Crystal  Symmetry  Case  Theory  Result
WTiB2  #38  (110) surface plane, 4.4 Å thick layer  MS-B86bl  work function Φ 4.30 eV
Ga2GeSe  #122  (110) surface plane, 10.1 Å thick layer  optB86b-vdW  E_vac − E_VBM 4.92 eV